{"formula": "F/NH-terminated β-Si3N4(0001) (6.0 F/nm², 6.0 NH/nm²)", "case": "etch step (*N)2(*NH)SiF + HF(g) + H2O(g) → (*N)(*NH)SiF2 + *NH + H2O(g) (HF breaking the Si-N back bond (to *N), with H2O as the proton's relay), 1.50 nm² cell", "xc": "rev-vdW-DF2//r2SCAN+rVV10", "remark": "r2SCAN+rVV10 missed its lab check on barriers", "activation barrier relative to the adsorbed reactants [eV]": 1.18, "ΔE‡ measured from the separated reactants [eV]": 0.26, "reverse activation energy relative to the adsorbed products [eV]": 0.45}
{"formula": "CoCl2 on Co/Si-terminated CoSi(100) with 20.5 preadsorbed Co atoms/nm²", "case": "1.17 nm² cell", "xc": "RPBE//rev-vdW-DF2", "remark": "the same calculation in rev-vdW-DF2 missed its lab check on clean surfaces; it may split as it lands", "adsorption energy ΔE_ads (exothermic negative) [eV]": -2.88, "change in adsorbate binding energy from the clean surface (positive = weakened, negative = strengthened) [eV]": -0.27}
{"formula": "reaction MoH2Cp2* → MoH2(cyclo[CCHCHCHCH])(Cp)* + H* on Si-terminated tetragonal MoSi2(112) precovered with 4.8 I per nm²", "case": "1.65 nm² cell", "xc": "RPBE//rev-vdW-DF2", "remark": "the surface itself rearranges; the layer rearranges into a higher form than its reference, and a lower one may exist; any barrier to entering the layer is left out", "transition-state energy relative to the gas-phase reactant [eV]": 3.08}
{"formula": "InGaZnO4 (amorphous, surface OH: 6.9 nm⁻²)", "case": "band of the C-C stretch of CH3 bonded to C (mixed with the rock of CH3 bonded to C; antisymmetric N-C stretch of CH2 bonded to C and N; the higher in wavenumber of 2 such; one mode per cell) at the reacting site before the step O-H* + O-SiH2(NEt2)* → (O)2SiH2* + HNEt2 (earlier: SiH2(NEt2)2 binds at O-H and loses NEt2 as HNEt2), 1.2 nm² cell", "xc": "PBEsol", "remark": "one small patch, and a learned potential made the glass", "average length of the stretching bonds [Å]": 1.519}
{"formula": "non-crystalline In-Zn oxide of metal composition In:Zn = 1:2", "case": "O atom (bonded to 2 In and 2 Zn at 1.97 to 2.27 Å), defect-free, quenched sample 3", "xc": "LAK on r2SCAN geometries", "remark": "such values missed their lab check; a learned potential made the glass; the sign means little, as η is near 1", "¹⁷O quadrupole coupling constant (C_Q) [MHz]": 2.07}
{"formula": "excess In atom in non-crystalline TiSi", "case": "relaxed from the largest voids, mean over sites", "xc": "PBEsol on r2SCAN geometries", "remark": "the same calculation in r2SCAN missed its lab check; a learned potential made the glass; other atoms move most in some hops; some hops end in hardly any well; single hops understate the barrier to diffusion", "Em of the easiest single hop [eV]": 1.71, "E_sol at the saddle point of the easiest hop, referenced to bulk In [eV]": 3.18}
{"formula": "wurtzite aluminum nitride", "case": "defect pair of Ge substituting for Al and O substituting for N, charge +1, spin 1/2, about Cs symmetry, nucleus: N with 1 Ge at 1.90 Å and 3 Al at 1.90 to 1.93 Å, 1.9 Å from the atom with the most spin", "xc": "DD-PBE0 on HSE06 geometries", "remark": "this charge is never the stable one", "¹⁴N Fermi contact hyperfine constant [MHz]": 29.5, "¹⁴N anisotropic hyperfine constant b (A∥ = a + 2b) [MHz]": 5.48, "CQ(¹⁴N) [MHz]": 1.80, "N↑ − N↓ in the atom's Voronoi cell [electrons]": 0.108}
{"formula": "dangling bond of N3≡Ga• type near the SiO2 interface with both polar faces of Al0.25Ga0.75N", "case": "0.6 Å into the Al0.25Ga0.75N from interface 1, the metal face, (0001), of Al0.25Ga0.75N against SiO2, total charge 0, reaction: among the atoms of Ga-H + H2O, a step that breaks Ga-H and O-H and forms Ga-O and H-H", "xc": "HISS", "remark": "one path at one site in one model; a more direct path may be much lower; not checked against measurements", "Ea,fwd [eV]": 1.29, "activation energy of the reverse reaction [eV]": 0.07}
{"formula": "gaseous TaOF3", "case": "name: trifluorooxotantalum", "xc": "binary-encounter-Bethe (BEB) theory on G0W0 levels//ωB97X-D3(BJ)", "remark": "not checked against measurements", "Maxwell-averaged electron ionisation rate coefficient ⟨σv⟩ at Te = 2 eV [m³/s]": 4.1e-17, "Maxwell-averaged electron ionisation rate coefficient ⟨σv⟩ at Te = 3 eV [m³/s]": 5.7e-16, "Maxwell-averaged electron ionisation rate coefficient ⟨σv⟩ at Te = 5 eV [m³/s]": 5.6e-15, "Maxwell-averaged electron ionisation rate coefficient ⟨σv⟩ at Te = 10 eV [m³/s]": 4e-14}
{"formula": "non-crystalline In2O3", "case": "O atom (bonded to 4 In; 3.11 Å from the defect) at an O vacancy with one H 2.1 Å away (charge -1; as H on metal; the missing O was bonded to 3 In; the metals nearest to the vacant site are In at 1.6 Å, In at 1.8 Å, In at 2.1 Å, In at 3.6 Å and In at 3.8 Å)", "xc": "r2SCAN", "remark": "not checked against measurements; a learned potential made the glass; it may ionize in a larger cell; metals trap two of the electrons, and in HSE06 such forms are almost never as stable as charge +1; without the cell's charged background, about 0.2 eV higher per unit of positive charge; with the core hole its sign may differ", "initial-state O 1s core-level binding energy shift relative to the O average in the defect-free film [eV]": -0.05, "initial-state ΔBE(O 1s) vs. the same atom without the defect [eV]": -0.03}
{"formula": "hydroxylated α-cristobalite SiO2(101) (single silanols, 4.9 OH/nm²)", "case": "reaction Ga-O-H* + SiH3(NiPr2) → Ga-O-SiH3* + HNiPr2 (next cycle's ligand exchange; following O-H* + GaMe3 → O-GaMe2* + CH4 and then O-GaMe2* + H2O → O-GaMe(OH)* + CH4 and then O-GaMe(OH)* + H2O → O-Ga(OH)2* + CH4; the grafted Ga is bonded to one O and one OH of the surface), 1.63 nm² cell", "xc": "HSE06-D3(BJ)//r2SCAN+rVV10", "remark": "the reference surface relaxed to a lower form; the starting fragment isn't quite the equation's", "calculated thin-slab band gap including surface states before the reaction [eV]": 7.07, "highest occupied level of the slab relative to the vacuum level before the reaction [eV]": -8.57, "slab ε_LUMO referenced to the vacuum level (before reaction) [eV]": -1.50, "calculated thin-slab band gap with surface states for the product surface after any gaseous product has desorbed [eV]": 6.53, "vacuum-referenced highest occupied level of the reacted slab once any volatile product has desorbed [eV]": -8.12, "energy of the slab's lowest unoccupied state relative to the vacuum level after reaction and removal of any gas-phase product [eV]": -1.59}
{"formula": "polar orthorhombic (Pca21) Hf0.5Zr0.5O2 with Gd on 12.5% of the cation sites, Si on 6.25% of the cation sites and compensating vacancies on 3.12% of the O sites", "case": "stress-free, one quasi-random Hf13Zr13Gd4Si2O62 cell, single domain, axis 1 the long one and 3 along the polarization as counted from fluorite", "xc": "r2SCAN+rVV10", "remark": "not checked against measurements; a more distorted form of the stress-free polar phase is lower", "elastic modulus C44 [GPa]": 64, "elastic modulus C55 [GPa]": 63, "elastic modulus C66 [GPa]": 94}
{"formula": "glassy TeO2", "case": "reaction Te-O + H2O → Te-OH + H-O of one molecule with one Te-O bond, at one 2.11 Å bond picked for a low transition state, with the attacked Te bonded to 4 O, and the leaving O to 2 Te at an angle of 125° to the bond, in the product", "xc": "r2SCAN+rVV10", "remark": "a learned potential made the glass; other bonds change too", "leaving-group distance d(Te–O_lg) at the attacked Te [Å]": 3.40, "distance from the molecule-derived O to the attacked Te site [Å]": 2.21, "r(O_mol···H_transferred) [Å]": 1.71, "leaving O–transferred H separation [Å]": 1.00}
{"formula": "alpha-aluminium oxide", "sg": "R-3c", "case": "defect pair of C substituting for Al and Zn substituting for Al, charge +1, C1 symmetry, local vibrational mode: the highest of 3, mainly a stretch of O-C", "xc": "PBEsol at r2SCAN's lattice", "remark": "its lab check passed, but had no case like this", "ν_harm [cm-1]": 1435}
{"formula": "baddeleyite (zirconium oxide)", "case": "Ni substituting for Zr, charge 0, spin 1, about C1 symmetry, nucleus: O with 3 Zr at 2.03 to 2.18 Å, 4.52 Å from the atom with the most spin", "xc": "HSE06", "remark": "a lower, rearranged state exists", "isotropic hyperfine interaction with the oxygen-17 nucleus [MHz]": -2.53, "¹⁷O anisotropic HFCC A_aniso (A∥ = A_iso + 2A_aniso) [MHz]": -2.56, "¹⁷O CQ [MHz]": -0.98, "electric field gradient asymmetry parameter": 0.60, "N↑ − N↓ in the atom's Voronoi cell [electrons]": 0.027, "spin-up minus spin-down s occupation in the atom's PAW sphere [electrons]": 0.001}
{"formula": "amorphous Ga-Zn oxide (Ga:Zn = 5:1)", "case": "O atom (neighbours Ga at 1.88 Å (which has 5 O), Ga at 1.91 Å (3 O), Ga at 1.99 Å (6 O); 3.51 Å from the defect) at an O vacancy holding one H (charge 0; as H on metal; the missing O was bonded to 3 Ga; nearest metals Ga at 2.0 Å, Ga at 2.0 Å, Ga at 2.1 Å, Ga at 3.2 Å and Ga at 3.4 Å)", "xc": "LAK on r2SCAN geometries", "remark": "not checked against measurements; a learned potential made the glass; it may ionize in a larger cell; this form is never the stable one in HSE06", "¹⁷O isotropic hfcc [MHz]": -104, "smallest-magnitude principal value of the ¹⁷O hyperfine tensor [MHz]": -95.0, "¹⁷O hyperfine coupling Ayy (intermediate-magnitude principal value) [MHz]": -96.0, "principal value of A(¹⁷O) with the largest magnitude [MHz]": -121}
{"formula": "pristine NiSi(010) in the Pnma setting with b as the smallest lattice parameter", "case": "C atom (bonded to 3 H and C; one of 6 alike) of intact adsorbed SiH2(NHtBu)2, coverage 0.44 per nm²", "xc": "PBEsol ΔSCF on r2SCAN+rVV10 geometries", "remark": "its lab check passed, but had no case like this; the thin slab distorts; the surface is metastable, as it has a lower form; the hole is probably overscreened in this small cell", "BE(C 1s) relative to the Fermi edge with single-line experimental calibration [eV]": 285.55}
{"formula": "monoclinic hafnium dioxide", "case": "defect pair of Lu substituting for Hf and Ta substituting for Hf, charge 0, atom: O with 1 Ta at 1.91 Å, 1 Hf at 2.17 Å and 1 Lu at 2.20 Å, 1.9 Å from the defect", "xc": "r2SCAN", "ground-state partial charge on oxygen from Bader analysis [e]": -1.24, "Bader charge difference Δq of O (defective minus pristine crystal) [e]": 0.06}
{"formula": "gas-phase dissociative electron attachment e⁻ + TiCl3(dmp) → TiCl2(dmp) + Cl⁻", "case": "dmp: 3-dimethylaminopropyl", "xc": "B2GP-PLYP-D3(BJ)//ωB97X-D3(BJ)", "remark": "not checked against measurements", "0 K thermochemical limit for the reaction [eV]": 0.26}
{"formula": "vapor-phase conversion of SiH(CH3)3 and SiH3N(CH3)2 into SiH(CH3)2(N(CH3)2) and SiH3CH3 via exchange of ligands", "xc": "transition-state theory with Eckart tunneling on r2SCAN-D4//ωB97X-D3(BJ)", "remark": "not checked against measurements", "log₁₀ of the second-order rate constant (cm³ molecule⁻¹ s⁻¹) in the infinite-pressure limit at 100 °C": -43.2, "log₁₀ of the second-order rate constant (cm³ molecule⁻¹ s⁻¹) in the infinite-pressure limit at 200 °C": -37.5, "log₁₀ of the second-order rate constant (cm³ molecule⁻¹ s⁻¹) in the infinite-pressure limit at 300 °C": -33.8, "log₁₀ of the second-order rate constant (cm³ molecule⁻¹ s⁻¹) in the infinite-pressure limit at 400 °C": -31.2}
{"formula": "amorphous oxide with a metal composition of In:Ga:Zn = 4:2:3", "case": "O atom (of a hydroxyl; neighbours Zn at 2.10 Å (which has 4 O), In at 2.16 Å (6 O), In at 2.25 Å (6 O); H at 0.989 Å; 0.99 Å from the defect) at interstitial H (charge +1; as a hydroxyl; nearest metals Zn at 2.4 Å, Zn at 2.5 Å, Ga at 2.6 Å, In at 2.7 Å and In at 2.8 Å)", "xc": "LAK with a full core hole on r2SCAN geometries", "remark": "such values missed their lab check; a learned potential made the glass", "ΔE_onset (O K-edge XAS, relative to the same atom without the defect) [eV]": 1.81, "O K-edge XANES centroid shift (same atom, with defect minus without) [eV]": 1.23}
{"formula": "regular Sn-Al bond with added 2 H near the interface of amorphous Al2O3 on SnO(001)", "case": "0.7 Å into the SnO from interface 1", "xc": "HSE06+D3(BJ)", "remark": "one site in one model; the passivant doesn't stay bonded at the defect; the defect moves or rebonds away from this site; not checked against measurements", "Eb(2 H), free-atom reference, positive if bound, EF at EV(SnO) [eV]": 5.50, "energy released on binding 2 free H atoms, EF at mid-gap of SnO [eV]": 5.26, "energy to remove 2 H atoms to the free-atom limit, Fermi level at the bottom of the SnO conduction band [eV]": 5.01}
{"formula": "the reaction SiH2N(C(CH3)(NCH3))(CH3)* → Me-amd* + SiH2* on Co/Si-terminated CoSi2(110)", "case": "Me-amd: N,N'-dimethylacetamidinate", "xc": "r2SCAN+rVV10//rev-vdW-DF2", "remark": "not checked against measurements", "surface reaction energy ΔE, each adsorbate in its own cell [eV]": -0.20}
{"formula": "amorphous In-Zn oxide (In:Zn = 5:1)", "case": "O atom (bonded to 2 In and 1 Zn; 2.87 Å from the defect) at interstitial H (charge -1; as H on metal; nearest metals Zn at 1.7 Å, In at 2.0 Å, Zn at 2.5 Å, Zn at 3.2 Å and In at 3.3 Å)", "xc": "LAK on r2SCAN geometries", "remark": "such values missed their lab check; a learned potential made the glass; usually not the lowest form at this charge", "¹⁷O quadrupole coupling constant (C_Q) [MHz]": 3.73}
{"formula": "reaction TaH(NH2)Cp2* → Ta(NH2)Cp2* + H* on N-terminated ε-TaN(10-11)", "xc": "optB88-vdW//rev-vdW-DF2", "remark": "this method puts whole depositions too far uphill; an adsorbate's ring lies on the surface, and has nearly left its metal", "surface reaction energy ΔE, each adsorbate in its own cell [eV]": -0.67}
{"formula": "amorphous In-Ga oxide (In:Ga = 1:5)", "case": "Ga atom (bonded to 4 O; to 5 O without the defect; 2.19 Å from the defect) at an O vacancy with one H 2.8 Å away (charge -1; as H on metal; the missing O was bonded to 3 Ga; the metals nearest to the vacant site are Ga at 1.5 Å, Ga at 1.7 Å, Ga at 2.2 Å, Ga at 3.2 Å and Ga at 3.3 Å)", "xc": "LAK on r2SCAN geometries", "remark": "such values missed their lab check; a learned potential made the glass; metals trap two of the electrons, and in HSE06 such forms are almost never as stable as charge +1", "⁷¹Ga NMR quadrupolar coupling parameter C_Q [MHz]": 23.5}
{"formula": "amorphous Al2O3 on amorphous In3GaZn2O8", "case": "Ga atom (bonded to 4 O at 1.91 to 2.08 Å and 1 N at 2.04 Å; bonded to the added N; 1.0 Å into the amorphous In3GaZn2O8 from the interface) at an O vacancy with added N (charge +1; 0.1 Å into the amorphous In3GaZn2O8 from the interface) in a stack", "xc": "HSE06 ΔSCF", "remark": "atoms' shifts narrowly missed their lab check; one small model of the interface", "Ga 2p binding energy shift relative to the average inside the defect-free amorphous In3GaZn2O8 [eV]": 0.58}
{"formula": "inward diffusion of O at the Si/Ti-terminated Ti5Si3(0001) surface", "case": "2.1 O atoms/nm², from its most stable site up to 2.15 Å deep to that 2.15 to 4.3 Å deep", "xc": "r2SCAN+rVV10 + harmonic transition-state theory on rescaled rev-vdW-DF2 geometries and vibrations", "remark": "not checked against measurements; the slab may have a lower magnetic state", "log₁₀ k (T = 200 °C, k in s⁻¹)": -16.8, "log₁₀ k (T = 300 °C, k in s⁻¹)": -11.6, "log₁₀ k (T = 400 °C, k in s⁻¹)": -8.0}
{"formula": "the reaction Me-amd* → CH3NC(CH3)NCH2* + H* on η2-CuAl(001)", "case": "Me-amd: N,N'-dimethylacetamidinate", "xc": "non-spin-polarized r2SCAN+rVV10//rev-vdW-DF2 in VASP", "remark": "the same calculation in rev-vdW-DF2 missed its lab check; these minima needn't be the lowest", "ETS − E_min, with min the local minimum just before the transition state [eV]": 1.758, "reverse barrier from the local minimum just after the transition state [eV]": 0.886}
{"formula": "amorphous Ga-Zn oxide (Ga:Zn = 2:1)", "case": "Zn atom (bonded to 4 O; 3.13 Å from the defect) at interstitial H (charge -1; as a hydroxyl; nearest metals Ga at 2.4 Å, Ga at 2.6 Å, Ga at 2.9 Å, Zn at 3.0 Å and Ga at 3.1 Å)", "xc": "HSE06 on r2SCAN geometries", "remark": "such values missed their lab check; a learned potential made the glass; metals trap two of the electrons", "nuclear quadrupole coupling constant C_Q of ⁶⁷Zn [MHz]": 35.8}
{"formula": "bare Si(100)-p(2×2) surface with asymmetric dimers", "case": "one impact of a neutral 25 eV Xe atom, incident along the normal, on a line that passes 1.79 Å from Si at the top and 0.84 Å from Si 1.4 Å below the top, slab at 0 K, depths below the host's highest atom, negative above it", "xc": "r2SCAN molecular dynamics", "remark": "one trajectory, not a mean", "E_kin of the slab at 64.5 fs [eV]": 4.36, "E_kin of the slab at 70.3 fs [eV]": 5.84, "E_kin of the slab at 223.3 fs [eV]": 5.32, "E_kin of the slab at 433.3 fs [eV]": 5.38, "E_kin of the slab at 601.3 fs [eV]": 4.87, "E_kin of the slab at 787.3 fs [eV]": 4.16}
{"formula": "gas-phase reaction Ga(SiH3)Cl2 → GaCl2 + SiH3", "xc": "a collision-limit estimate on PBE0-D3(BJ)", "remark": "not checked against measurements", "log₁₀ of the upper-bound high-pressure-limit rate coefficient in s⁻¹ at 200 °C": -12.7, "log₁₀ of the upper-bound high-pressure-limit rate coefficient in s⁻¹ at 300 °C": -7.3, "log₁₀ of the upper-bound high-pressure-limit rate coefficient in s⁻¹ at 400 °C": -3.6}